DFT results

single ruthenium adatom at a close-packed step of Mo(110) by transition-state theory on RPBE with r2SCAN+rVV10's prefactor (remark: the same calculation in r2SCAN+rVV10 missed its lab check on barriers; the prefactor is assumed, and may be tenfold off) => interlayer mass-transport rate per path, exchange mechanism, downward, at 25 °C 3.8e-05 s⁻¹, interlayer mass-transport rate per path, exchange mechanism, downward, at 100 °C 0.087 s⁻¹, interlayer mass-transport rate per path, exchange mechanism, downward, at 250 °C 590 s⁻¹, interlayer mass-transport rate per path, exchange mechanism, downward, at 400 °C 79000 s⁻¹
Rh/Rh(111), single adatom at an A-type step with alternating Rh and Si edge atoms by transition-state theory on RPBE with PBEsol's prefactor (remark: the same calculation in r2SCAN+rVV10 missed its lab check on barriers; the adatom is metastable, as it's lower once it enters or rearranges the surface; the added element's arrangement is assumed; the prefactor is assumed, and may be tenfold off) => interlayer mass-transport rate per path, exchange mechanism, downward, at 25 °C 5.5e+10 s⁻¹
a single Ir adatom at a B step (with a triangular microfacet) of Cu(111) by transition-state theory on RPBE with r2SCAN+rVV10's prefactor (remark: the same calculation in r2SCAN+rVV10 missed its lab check on barriers; the adatom is metastable, as it's lower once it enters or rearranges the surface; the prefactor is assumed, and may be tenfold off; only a scale, as the barrier is under 3 kT) => interlayer mass-transport rate per path, exchange mechanism, downward, at 25 °C 2e+11 s⁻¹, interlayer mass-transport rate per path, exchange mechanism, downward, at 100 °C 3.2e+11 s⁻¹, interlayer mass-transport rate per path, exchange mechanism, downward, at 250 °C 5.3e+11 s⁻¹, interlayer mass-transport rate per path, exchange mechanism, downward, at 400 °C 7.1e+11 s⁻¹
Ir/Ir(111), single adatom at an A-type step with alternating Ir and Sn edge atoms by transition-state theory on r2SCAN+rVV10 (remark: this method missed its lab check on barriers; the adatom is metastable, as it's lower once it enters or rearranges the surface; the added element's arrangement is assumed; the prefactor is assumed, and may be tenfold off; only a scale, as the barrier is under 3 kT) => interlayer mass-transport rate per path, exchange mechanism, downward, at 25 °C 1.3e+11 s⁻¹, interlayer mass-transport rate per path, exchange mechanism, downward, at 100 °C 2.3e+11 s⁻¹, interlayer mass-transport rate per path, exchange mechanism, downward, at 250 °C 4.4e+11 s⁻¹, interlayer mass-transport rate per path, exchange mechanism, downward, at 400 °C 6.4e+11 s⁻¹